Simulation summary

We ran PBE+D3(BJ) on a neutral S vacancy in Cd3ZnS4 [P-43m] (32-atom cell, from the pure elements) (remark: doubtful: it includes the strain energy of another functional's geometry) and found that its formation energy is 2.50 eV.

When a neutral S vacancy (V_{S}) in Sn3SSe2 [P-3m1, trigonal] (24 atoms per supercell, pure elements as reference) is calculated with PBEsol (remark: doubtful), the formation energy is 2.08 eV.

When a neutral native Si interstitial (Si_{i}) in HfSiS [P4/nmm, tetragonal] (-1% biaxial (001) strain, 24-atom supercell, elemental reference states) is calculated with MACE-MPA-0 (machine-learned potential), the formation energy is 3.58 eV.

When a neutral P antisite on the Al site (P_{Al}) (next to 4 As) in Al3PAs2 [I-4m2, tetragonal] (30 atoms per supercell, pure elements as reference) is calculated with PBEsol, the formation energy is 2.62 eV.